{"formula": "Cu2GdO4", "sg": "I41/a", "xc": "MACE-MPA-0 (machine-learned potential)", "GH [GPa]": 52.24, "VRH Young's modulus [GPa]": 140.3, "elastic stiffness constant C11 [GPa]": 196.8, "elastic stiffness constant C12 [GPa]": 103.6, "elastic stiffness constant C13 [GPa]": 107.9, "elastic stiffness constant C33 [GPa]": 350.0}
{"formula": "GaIn3N3Sb", "sg": "Amm2", "xc": "MACE-MPA-0 (machine-learned potential)", "GH [GPa]": 26.96, "VRH Young's modulus [GPa]": 72.54, "νH": 0.345, "vL (polycrystal) [km/s]": 4.243, "vt (polycrystal) [km/s]": 2.063, "Debye temperature derived from elastic moduli [K]": 258.9}